Calculated properties

Formula	Case	Functional	Remark	Result
hydroxylated monoclinic HfO2(-111) surface (2.3 terminal OH/nm², 2.3 bridging OH/nm²)	C atom (in C2H6Al; bonded to 3 H and Al, and to Hf of the surface) of the adsorbed product of the step O-H* + AlMe3 → O-AlMe2* + CH4, areal coverage of 0.76 per square nanometer	HSE06 ΔSCF on r2SCAN+rVV10 geometries	not checked against measurements; the product may have lower forms	core-level C 1s binding-energy shift (relative to C bonded to 3 H and Al in gaseous AlMe3) -0.76 eV
α-cristobalite SiO2(101) surface with 4.9 single silanol groups per nm²	C atom (in a molecule with no bond to the surface; bonded to H, 2 C and Mo; one of 12 alike) of intact adsorbed Mo(C6H6)2, areal coverage of 0.61 per square nanometer	r2SCAN ΔSCF on r2SCAN+rVV10 geometries	not checked against measurements	core-level C 1s binding-energy shift (relative to C bonded to H, 2 C and Mo in gaseous Mo(C6H6)2) 0.09 eV; initial-state part of the C 1s shift (relative to C bonded to H, 2 C and Mo in gaseous Mo(C6H6)2) 0.64 eV; final-state (screening) part of the C 1s shift (relative to C bonded to H, 2 C and Mo in gaseous Mo(C6H6)2) -0.55 eV
uncovered (111) face of iridium	C atom (bonded to H and 2 C, and to Ir of the surface; C-C 1.44 to 1.48 Å, C-surface Ir 2.16 Å) of intact adsorbed Ir(acac)3, areal coverage of 0.63 per square nanometer	PBEsol ΔSCF on r2SCAN+rVV10 geometries	not checked against measurements	core-level C 1s binding-energy shift (relative to C bonded to H and 2 C in gaseous Ir(acac)3, after adding the adsorbate-free surface's work function) 0.68 eV
ruthenium (0001) bearing a complete H adlayer in the fcc positions	C atom (in a molecule with no bond to the surface; bonded to 3 H and N; one of 2 alike) of intact adsorbed SiMe3(NMe2), areal coverage of 0.99 per square nanometer	r2SCAN ΔSCF on r2SCAN+rVV10 geometries	not checked against measurements	core-level C 1s binding-energy shift (relative to C bonded to 3 H and N in gaseous SiMe3(NMe2), after adding the adsorbate-free surface's work function) -1.11 eV; initial-state part of the C 1s shift (relative to C bonded to 3 H and N in gaseous SiMe3(NMe2), after adding the adsorbate-free surface's work function) 0.55 eV; final-state (screening) part of the C 1s shift (relative to C bonded to 3 H and N in gaseous SiMe3(NMe2), after adding the adsorbate-free surface's work function) -1.66 eV